Computed values

1. alpha-Al2O3, Ga dopant on an Al site neighboring a Ga dopant on an Al site, charge +1, spin 1/2, about C1 symmetry, nucleus: Al with 6 O at 1.84 to 1.96 Å, 1.91 Å from the atom with the most spin: hybrid DFT (HSE06) ²⁷Al quadrupolar coupling constant -2.61 MHz, asymmetry parameter η 0.87, site spin magnetisation (Voronoi-cell integration) -0.005 electrons, integrated s spin density inside the atomic PAW sphere -0.002 electrons, p-orbital spin population in the atom's PAW sphere -0.004 electrons, integrated d spin density inside the atomic PAW sphere -0.001 electrons
2. non-centrosymmetric orthorhombic Pca21 HfO2 with S on 1.56% of the anion positions, fully relaxed Hf32O63S supercell, single-domain, x_1 along the long axis and x_3 along P, with P referenced to fluorite: r²SCAN+rVV10 (remark: not checked against measurements) elastic stiffness C44 95 GPa, elastic stiffness C55 99 GPa, elastic stiffness C66 138 GPa